DFT results

crystal	space group	case	method	remark	result
orthorhombic BiSn2Sr2	No. 65	(110) face, thickness t = 13.1 Å	DFT (PBEsol)	-	calculated band-gap energy 0.00 eV
Al2C3Ti5 MAX phase	-	Pd incorporated on the Al sublattice (Pd_Al), 1 in every 8 substituted	r2SCAN meta-GGA	-	density of states within about 0.4 eV of the Fermi energy 0.407 states/eV per atom
rhombohedral C2K2MgO6	No. 166	B incorporated on the C sublattice (B_C), 1 in every 8 substituted	evGW0@r2SCAN	-	calculated largest gap near E_F 4.906 eV
rhombohedral La3MgZn4	No. 166	-	PET-OMat-S (machine-learned potential)	-	modulus of rigidity (Hill average) 18.71 GPa; isotropic Young's modulus in the Voigt–Reuss–Hill (VRH) scheme 49.25 GPa; single-crystal elastic constant C11 76.88 GPa; single-crystal elastic constant C12 37.05 GPa; single-crystal elastic constant C13 28.10 GPa; single-crystal elastic constant C33 65.04 GPa
rhombohedral BaMgO8SSe	No. 146	-	r2SCAN+D3(BJ)	doubtful: it includes the strain energy of another functional's geometry	formation energy per atom -2.01 eV atom⁻¹
triclinic Ag2Au5	No. 2	neutral Au vacancy defect (Vac_Au) (next to 3 Ag and 9 Au), periodic cell with 28 atoms	GAM	-	density of states within about 0.4 eV of the Fermi energy 0.265 states/eV per atom
B20 AlPt	No. 198	(001) face, thickness t = 9.7 Å	r2SCAN+rVV10	doubtful: it includes the strain energy of another functional's geometry	γ_surf 1.81 J/m^2
trigonal Cd2S3SeZn2	No. 156	neutral Xe interstitial (Xe_i), periodic cell with 32 atoms	HSE06@PBE	-	calculated largest gap near E_F 0.986 eV; calculated HOMO-LUMO gap 0.986 eV
tetragonal CuHf4Zn	No. 123	Ni incorporated on the Cu sublattice (Ni_Cu), 1 in every 4 substituted	vdW-DF-cx	-	density of states within about 0.4 eV of the Fermi energy 0.691 states/eV per atom
trigonal Ga3Y2Zn	No. 156	(11-20) face, thickness t = 4.3 Å	r2SCAN meta-GGA	-	density of states within about 0.2 eV of the Fermi energy 0.609 states/eV per atom
In7AlSb8	Amm2	neutral In interstitial, 32-atom cell	DFT (PBEsol)	-	calculated HOMO-LUMO gap 0.000 eV
La2Ni4InGa3	P-4m2	neutral La interstitial, 30-atom cell	DFT (PBEsol)	-	density of states within about 0.4 eV of the Fermi energy 0.613 states/eV per atom
monoclinic Au8Ga2Sb	No. 12	-	MACE-MPA-0 (machine-learned potential)	-	formation energy per atom -0.06 eV atom⁻¹
tetragonal MgNi2P2	No. 139	Pt incorporated on the Ni sublattice (Pt_Ni), 1 in every 10 substituted	HSE06 hybrid DFT	doubtful: it includes the strain energy of another functional's geometry	substitution energy 0.22 eV
monoclinic AlSbTi4	No. 12	-	PBEsol+DMFT	-	highest long-lived on-site d-electron moment in the paramagnetic (PM) phase 0.166 μB; largest instantaneous d-shell magnetic moment 1.678 μB; QP mass enhancement 1.193
Co4Pd3	Immm	(100) surface, 6.5 Å film	DFT (PBEsol)	-	mean nearest-neighbor separation 2.445 Å; height difference between the highest and lowest nuclei in the film 5.438 Å; closest atom–atom distance 2.333 Å